Computed values

With DFT-r2SCAN, we obtain for the La-Cr-Ir compound La27CrIr17 (space group P1) (remark: the magnetic order is undecided) a largest atomic magnetic moment of 3.79 μB, a μ_0M of 0.00 T, an unsigned degree of spin polarisation at E_F of 0.00 % and an energy of the lowest non-ferromagnetic order relative to the ferromagnetic state of -2 meV per magnetic atom. Calculations on Ba2VO(PO4)2 (space group C2/c) with r2SCAN+U (remark: the magnetic order is undecided) yield a largest atomic magnetic moment of 0.71 μB, a μ_0M of 0.05 T and an energy of the lowest non-ferromagnetic order relative to the ferromagnetic state of 0.0 meV per magnetic atom. Calculations on the Eu-Cu-Al compound EuCu2Al3 (space group P6/mmm) with DFT-r2SCAN yield a largest atomic magnetic moment of 6.73 μB, a μ_0M of 0.00 T, an unsigned degree of spin polarisation at E_F of 0.00 % and an energy of the lowest non-ferromagnetic order relative to the ferromagnetic state of -28 meV per magnetic atom. Calculations on the Er-U-Co compound Er2UCo2 (space group C2/m) with DFT-r2SCAN (remark: 4f moments left out; the magnetic order is undecided) yield a largest atomic magnetic moment of 0.74 μB, a μ_0M of 0.07 T, an unsigned degree of spin polarisation at E_F of 8 % and an energy of the lowest non-ferromagnetic order relative to the ferromagnetic state of -15 meV per magnetic atom. Calculations on nickel gallium aluminum oxide (NiGa14AlO24) (space group P1) with HSEsol (remark: the magnetic order is undecided) yield a largest atomic magnetic moment of 0.84 μB and a μ_0M of 0.03 T. With DFT-r2SCAN, we obtain for LaMn2PN (space group Cmcm) a largest atomic magnetic moment of 3.05 μB, a μ_0M of 0.00 T, an unsigned degree of spin polarisation at E_F of 0.00 % and an energy of the lowest non-ferromagnetic order relative to the ferromagnetic state of -284 meV per magnetic atom. With DFT-r2SCAN, we obtain for gallium ruthenium tantalum fluoride (Ga8RuTa7F48) (space group P1) (remark: the magnetic order is undecided) a largest atomic magnetic moment of 1.58 μB, a μ_0M of 0.03 T and an energy of the lowest non-ferromagnetic order relative to the ferromagnetic state of 0.0 meV per magnetic atom. With r2SCAN+rVV10, we obtain for scandium thallium antimonide (Sc10Tl3Sb3) (space group P-62m) (remark: the magnetic order is undecided) a largest atomic magnetic moment of 0.16 μB, a μ_0M of 0.04 T, an unsigned degree of spin polarisation at E_F of 9 % and an energy of the lowest non-ferromagnetic order relative to the ferromagnetic state of 3 meV per magnetic atom. Calculations on the Mo-Ir compound MoIr3 (space group Pm-3m) with DFT-r2SCAN yield a largest atomic magnetic moment of 0.41 μB, a μ_0M of 0.08 T, an unsigned degree of spin polarisation at E_F of 28 % and an energy of the lowest non-ferromagnetic order relative to the ferromagnetic state of 5 meV per magnetic atom. With DFT-r2SCAN, we obtain for CoTe7Se8O32 (space group P1) a largest atomic magnetic moment of 2.90 μB, a μ_0M of 0.00 T and an energy of the lowest non-ferromagnetic order relative to the ferromagnetic state of -4 meV per magnetic atom. With DFT-r2SCAN, we obtain for ζ-dimanganese nitride a largest atomic magnetic moment of 3.20 μB, a μ_0M of 0.00 T, an unsigned degree of spin polarisation at E_F of 0.00 % and an energy of the lowest non-ferromagnetic order relative to the ferromagnetic state of -184 meV per magnetic atom. Experimentally, Mn2N (Pbcn) has an ordered moment of 1.4 μB (ξ-Fe2N type, for Mn, 230 K, neutron diffraction). With DFT-r2SCAN, we obtain for manganese carbide (Mn7C3) (space group Pnma) a largest atomic magnetic moment of 3.10 μB, a μ_0M of 0.00 T and an unsigned degree of spin polarisation at E_F of 0.00 %.